Computed values

LAK on r2SCAN geometries run on a-InGaZnO4 at a low density of 5.53 g/cm³, O atom (bonded to 2 In and 1 Ga; to 2 In and 2 Ga without the defect; 2.57 Å from the defect) at an O vacancy holding one H (charge +1; as H on metal; the missing O was bonded to 1 In and 2 Ga; nearest metals Ga at 1.8 Å, Ga at 1.8 Å, In at 2.2 Å, Zn at 3.4 Å and In at 3.4 Å) (remark: such values missed their lab check; a learned potential made the glass) finished: quadrupole coupling C_Q of ¹⁷O = 4.89 MHz
DFT-r2SCAN run on amorphous indium gallium zinc oxide with an atomic ratio of In:Ga:Zn = 3:1:2, O atom (bonded to 2 In and 1 Ga; 3.80 Å from the defect) at an O vacancy holding one H (charge -1; as H on metal; the missing O was bonded to 2 In and 2 Zn; nearest metals In at 1.3 Å, In at 1.7 Å, In at 2.8 Å, Zn at 3.8 Å and Ga at 3.8 Å) (remark: such values missed their lab check; a learned potential made the glass; metals trap two of the electrons, and in HSE06 such forms are almost never as stable as charge +1) finished: quadrupole coupling C_Q of ¹⁷O = 4.77 MHz, field-gradient asymmetry η = 0.41
r2SCAN with semicore states run on amorphous indium-gallium oxide (3:1 In:Ga), O atom (bonded to 3 In at 2.07 to 2.14 Å), defect-free, quenched sample 3 (remark: such values missed their lab check; a learned potential made the glass) finished: quadrupole coupling C_Q of ¹⁷O = 4.19 MHz
HSE06 on r2SCAN geometries run on amorphous form of In2O3, O atom (bonded to 3 In; 3.16 Å from the defect) at an O vacancy (charge 0; the missing O was bonded to 3 In; nearest metals In at 1.8 Å, In at 1.8 Å, In at 2.5 Å, In at 3.4 Å and In at 3.7 Å) (remark: such values missed their lab check; a learned potential made the glass) finished: quadrupole coupling C_Q of ¹⁷O = 6.06 MHz